Calculated properties

Crystal & Symmetry & Functional & B$_0$ [GPa] \\
\hline
rutile WO2 & P42/mnm & PBEsol & 313 \\
trigonal Rh$_2$CuAl$_2$ & P3m1 & MACE-MPA-0 (machine-learned potential) & 143 \\
trigonal ZrSeTe & P3m1 & LDA & 37 \\
Mg3Ni3As4 & P-43m & MACE-MPA-0 (machine-learned potential) & 83 \\